Simulation summary

compound	case	method	remark	result
NH3* + Cl* → NH2* + HCl* on Ru(0001)	-	RPBE//rev-vdW-DF2	not checked against measurements	reaction energy (each species adsorbed separately) 1.78 eV
*SiH2Br2 → *SiHBr2 + *H on t-WSi2(112) (tetragonal phase, Si-terminated)	-	harmonic transition-state theory on optB88-vdW//rev-vdW-DF2	the same calculation in rev-vdW-DF2 missed its lab check on barriers	log10 of the forward rate constant in s⁻¹ (200 °C) 6.3; log10 of the forward rate constant in s⁻¹ (300 °C) 7.3; log10 of the forward rate constant in s⁻¹ (400 °C) 8.1; log10 of the backward rate constant in s⁻¹ (300 °C, per site at unit coverages) -3.5; log10 of the reaction probability per collision from the gas (300 °C) -4.7
Ir_2 cluster supported on bare rutile TiO2(110)	unreacted on the surface	rev-vdW-DF2	the same calculation in r2SCAN+rVV10 missed its lab check; depends on the slab's thickness	energy of the heaped or upright form less the flat-lying form 1.28 eV
an isolated pair of neutral Cl and Pt atoms	lowest electronic state found, classical scattering by the repulsive part of the potential, by centre-of-mass energy	scalar-relativistic MP2	not checked against measurements	momentum-transfer cross section (at 100 eV) 4.03 Å²; momentum-transfer cross section (at 300 eV) 2.60 Å²; momentum-transfer cross section (at 1000 eV) 1.43 Å²